## CsPm(SO$_4$)$_2$ in P-3
DFT-r2SCAN results
electron DOS effective mass: 3.0 mₑ
conduction-band effective DOS at 300 K: 1.3e+20 per cm³
energy separation between the two lowest conduction bands: 0.16 eV
m$_h$: 8.5 mₑ
hole DOS effective mass: 15 mₑ
300 K effective density of valence-band states N$_V$: 1.4e+21 per cm³

## BaSr$_2$F$_7$ in C2/m
DFT-r2SCAN results
electron DOS effective mass: 8.6 mₑ
conduction-band effective DOS at 300 K: 6.3e+20 per cm³
m$_h$: 8.6 mₑ
hole DOS effective mass: 4.1 mₑ
300 K effective density of valence-band states N$_V$: 2.1e+20 per cm³
energy offset ΔE to the next same-spin valence band: 0.14 eV

## C$_{26}$H$_{28}$CoN$_2$O$_{10}$ in P-1
r2SCAN+rVV10 results
electron DOS effective mass: 13 mₑ
conduction-band effective DOS at 300 K: 1.1e+21 per cm³
CB1–CB2 separation within the CBM spin channel: 0.46 eV
spin splitting between the conduction band edges: 0.47 eV
hole DOS effective mass: 12 mₑ
300 K effective density of valence-band states N$_V$: 1.1e+21 per cm³

## Sr3La2PuN6 in C2/m
DFT-r2SCAN results
electron DOS effective mass: 2.5 mₑ
conduction-band effective DOS at 300 K: 1e+20 per cm³
CB1–CB2 separation within the CBM spin channel: 0.02 eV
spin splitting between the conduction band edges: 0.38 eV
m$_h$: 1.2 mₑ
hole DOS effective mass: 1.1 mₑ

## Fe$_2$VBr$_8$ in C2/m
r2SCAN+U+rVV10 results
electron DOS effective mass: 10 mₑ
conduction-band effective DOS at 300 K: 8.5e+20 per cm³
CB1–CB2 separation within the CBM spin channel: 0.02 eV
m$_h$: 5.6 mₑ
hole DOS effective mass: 5.1 mₑ
300 K effective density of valence-band states N$_V$: 2.9e+20 per cm³

## CuMgMn3O8 in C2/m
r2SCAN+U results
electron DOS effective mass: 1.4 mₑ
conduction-band effective DOS at 300 K: 4.4e+19 per cm³
CB1–CB2 separation within the CBM spin channel: 0.49 eV
spin splitting between the conduction band edges: 1.59 eV
m$_h$: 1.9 mₑ
hole DOS effective mass: 1.6 mₑ

## CaMg$_6$ZnO$_8$ in P4/mmm
DFT-r2SCAN results
electron DOS effective mass: 0.36 mₑ
conduction-band effective DOS at 300 K: 5.5e+18 per cm³
energy separation between the two lowest conduction bands: 2.50 eV
m$_h$: 0.93 mₑ
hole DOS effective mass: 2.1 mₑ
300 K effective density of valence-band states N$_V$: 7.7e+19 per cm³

## BaSrCaWO6 in Cm
DFT-r2SCAN results
electron DOS effective mass: 1.9 mₑ
conduction-band effective DOS at 300 K: 6.4e+19 per cm³
energy separation between the two lowest conduction bands: 0.69 eV
m$_h$: 3.8 mₑ
hole DOS effective mass: 7.1 mₑ
300 K effective density of valence-band states N$_V$: 4.7e+20 per cm³

## TaSbO$_4$ in Pc
DFT-r2SCAN results
electron DOS effective mass: 2.2 mₑ
conduction-band effective DOS at 300 K: 8e+19 per cm³
energy separation between the two lowest conduction bands: 0.34 eV
m$_h$: 1.0 mₑ
hole DOS effective mass: 1.3 mₑ
300 K effective density of valence-band states N$_V$: 3.7e+19 per cm³

## C$_{16}$H$_{13}$ClN$_2$O$_3$ in Cc
r2SCAN+rVV10 results
electron DOS effective mass: 3.1 mₑ
conduction-band effective DOS at 300 K: 1.4e+20 per cm³
energy separation between the two lowest conduction bands: 0.00 eV
m$_h$: 8.0 mₑ
hole DOS effective mass: 11 mₑ
300 K effective density of valence-band states N$_V$: 9.1e+20 per cm³

## Pa$_6$UN$_{12}$ in R-3
DFT-r2SCAN results
electron DOS effective mass: 7.8 mₑ
conduction-band effective DOS at 300 K: 5.5e+20 per cm³
energy separation between the two lowest conduction bands: 0.23 eV
m$_h$: 2.9 mₑ
hole DOS effective mass: 8.2 mₑ
300 K effective density of valence-band states N$_V$: 5.9e+20 per cm³

## RbCrSbCl$_6$ in C2
r2SCAN+U+rVV10 results
electron DOS effective mass: 7.2 mₑ
conduction-band effective DOS at 300 K: 4.9e+20 per cm³
CB1–CB2 separation within the CBM spin channel: 0.72 eV
hole DOS effective mass: 22 mₑ
300 K effective density of valence-band states N$_V$: 2.6e+21 per cm³
energy offset ΔE to the next same-spin valence band: 0.70 eV